Calculated properties

crystal; space group; functional; remark; result
As2TeSe2; C2/m; HSE06 + SOC; -; "undoped Seebeck coefficient with scattering by density of states (600 K) -707 μV/K; undoped Seebeck coefficient with scattering by density of states (900 K) -508 μV/K"
CuScHfSe4; Imma; r2SCAN + SOC; The undoped crystal's own electrons and holes change the coefficient by 10 μV/K or more up to 10¹⁹ per cm³ at 300 K, up to 10²⁰ at 600 K and up to 10²⁰ at 900 K, and the second set's often at heavier doping and lower temperature too. Those values, of which some even have their sign reversed, hang on the gap, and on giving electrons and holes the same relaxation time. r2SCAN usually makes a gap too narrow. HSE06 gives these bands a gap of 0.47 eV; "undoped Seebeck coefficient with scattering by density of states (300 K) -91 μV/K; undoped Seebeck coefficient with scattering by density of states (600 K) -76 μV/K; undoped Seebeck coefficient with scattering by density of states (900 K) -64 μV/K"
KZnAs; P63/mmc; r2SCAN + SOC; The undoped crystal's own electrons and holes change the coefficient by 10 μV/K or more up to 10¹⁸ per cm³ at 900 K, and the second set's often at heavier doping and lower temperature too. Those values hang on the gap, and on giving electrons and holes the same relaxation time. r2SCAN usually makes a gap too narrow. HSE06 gives these bands a gap of 1.15 eV; "undoped Seebeck coefficient with scattering by density of states (600 K) -689 μV/K; undoped Seebeck coefficient with scattering by density of states (900 K) -469 μV/K"
Be2Sn2As3P; C2; r2SCAN + SOC; The undoped crystal's own electrons and holes change the coefficient by 10 μV/K or more up to 10¹⁸ per cm³ at 900 K, and the second set's often at heavier doping and lower temperature too. Those values hang on the gap, and on giving electrons and holes the same relaxation time. r2SCAN usually makes a gap too narrow. HSE06 gives these bands a gap of 1.26 eV; "undoped Seebeck coefficient with scattering by density of states (600 K) 232 μV/K; undoped Seebeck coefficient with scattering by density of states (900 K) 120 μV/K"